We ran ωB97M-V/SMD//B3LYP-D4 on the Si(NHSiH3)3-NH2 + H2SO4 reaction in water (Si–N bond breaking, silicon nitride cluster model) (3 additional explicit water molecules, 1 M preassociated etchant, alternative associative pathway, not the lowest path found) (remark: this method missed its lab check; rough, as a constrained structure stands in for a saddle; ωB97M-V's Si-N barriers are far below those from measured etch rates) and found that its overall free-energy barrier ΔG‡ (25 °C, largest climb from the reactants or any earlier minimum) is 50.8 kJ/mol.
We ran ωB97M-V without VV10//ωB97X-D3(BJ) on gaseous ZnMe(SiCl3) (name: methyl(trichlorosilyl)zinc) and found that its permanent electric dipole moment is 2.65 D.
When the reaction O-H* + Ru(EtCp)(dmpd) → O-Ru(EtCp)* + Hdmpd (Ru(EtCp)(dmpd) = (2,4-dimethylpentadienyl)(ethylcyclopentadienyl)ruthenium) on a-HfO2 (6.7 OH/nm²) (1.19 nm² periodic slab model) is calculated with r2SCAN+rVV10 (remark: this method missed its lab check on barriers; one patch of a glass that a learned potential made), the activation energy from the adsorbed state is 1.33 eV and the transition-state energy relative to the separated reactants is -0.10 eV.
When a Zn atom (bonded to 4 O; 3.64 Å from the defect) at interstitial H (charge -1; as a hydroxyl; nearest metals Ga at 2.3 Å, Zn at 2.4 Å, Zn at 2.7 Å, Zn at 2.8 Å and In at 3.0 Å) in amorphous indium gallium zinc oxide with an atomic ratio of In:Ga:Zn = 1:3:6 is calculated with LAK on r2SCAN geometries (remark: such values missed their lab check; a learned potential made the glass; metals trap two of the electrons, and in HSE06 such forms are almost never as stable as charge +1), the C_Q(⁶⁷Zn) is 21.3 MHz.
When the reaction MoOF4 → MoOF3* + F* on clean platinum (111) surface (1.07 nm² periodic slab model) is calculated with optB88-vdW//r2SCAN+rVV10 (remark: not checked against measurements; its electronic state is in doubt; the product is barely a minimum), the energy of the adsorbed products relative to the separated reactants is 0.35 eV.
When gaseous CF3CH2OH⁺ (doublet, cation of: 2,2,2-trifluoroethanol) is calculated with ωB97X-D3(BJ), the ZPVE is 1.538 eV.
When a Zn atom (bonded to 4 O; 3.19 Å from the defect) at an O vacancy holding one H (charge +1; as H on metal; the missing O was bonded to 2 Ga and 1 Zn; nearest metals Ga at 1.9 Å, Zn at 1.9 Å, Ga at 2.4 Å, Ga at 2.4 Å and Ga at 3.4 Å) in amorphous indium gallium zinc oxide with an atomic ratio of In:Ga:Zn = 2:1:1 is calculated with DFT-r2SCAN (remark: not checked against measurements; a learned potential made the glass; without the cell's charged background, about 0.2 eV higher per unit of positive charge; with the core hole its sign may differ), the Zn 1s binding energy shift without final-state effects, relative to the Zn average in the defect-free film is 0.25 eV and the Zn 1s binding energy shift without final-state effects, relative to the same atom in the absence of the defect is 0.06 eV.
We ran DFT-HSE06 on a Si dangling bond back-bonded to two Si atoms and one O atom near the interface of a Si(001)/SiO2/La-doped HfO2 stack (interface 4 (lower Si(001) face in contact with SiO2), 0.4 Å into the Si) (remark: one site in one model; this method failed its lab check) and found that its 0/-1 CTL with respect to the VBM of Si is 1.13 eV, its depth of the (0/-1) transition level below the Si conduction band edge is -0.01 eV, its 0/-1 CTL referenced to the VBM of amorphous HfO2 is 3.88 eV, its EC − Et (0/-1, a-HfO2) is 1.67 eV, its 0/-1 CTL referenced to the VBM of amorphous SiO2 is 4.83 eV and its EC − Et (0/-1, a-SiO2) is 2.65 eV.
When an isolated Ne⁰–Bi⁰ atom pair (lowest-energy electronic solution found, vs. two non-interacting atoms) is calculated with scalar-relativistic MP2 (remark: not checked against measurements; lacks spin-orbit coupling, which matters here), the energy relative to the separated atoms at R = 1.5 Å is 13.58 eV, the energy relative to the separated atoms at R = 1.6 Å is 9.432 eV, the energy relative to the separated atoms at R = 1.8 Å is 4.999 eV, the energy relative to the separated atoms at R = 2 Å is 2.902 eV, the energy relative to the separated atoms at R = 2.2 Å is 1.587 eV and the energy relative to the separated atoms at R = 2.4 Å is 0.868 eV.
We ran ωB97M-V//ωB97X-D3(BJ) on the gas-phase dissociative ionization e⁻ + ZrCl(NMe2) → ZrCl⁺ + NMe2 + 2 e⁻ (remark: not checked against measurements; a ground state's spin is unsure) and found that its thermodynamic threshold (T = 0 K) is 10.48 eV.
We ran a collision-limit estimate on CCSD(T)//PBE0-D3(BJ) on the gas-phase reaction Te(NMe2) → Te + NMe2 (remark: not checked against measurements; spin-orbit coupling is treated only roughly) and found that its common logarithm of an upper bound on the high-pressure-limit rate constant in s⁻¹ at 200 °C is -3.8, its common logarithm of an upper bound on the high-pressure-limit rate constant in s⁻¹ at 300 °C is -0.2 and its common logarithm of an upper bound on the high-pressure-limit rate constant in s⁻¹ at 400 °C is 2.3.
We ran DFT-r2SCAN on chlorine interstitial (Cl_i) in amorphous Ga2O3 (at a site where it is a chloride anion at net charge -1, Cl bound to Ga neighbors at 2.24 and 2.67 Å, electron chemical potential at the CBM, μ_Cl = ½μ(Cl2)) (remark: a learned potential made the glass; not checked against measurements; one site in one model) and found that its E_f (q = -1) is -1.19 eV.